DFT results

r2SCAN+rVV10 gives a random alloy of GaSb0.889P0.111 in F-43m a mean nearest-neighbor Ga–Sb bond distance of 2.64 Å and a mean nearest-neighbor Ga–P bond distance of 2.42 Å.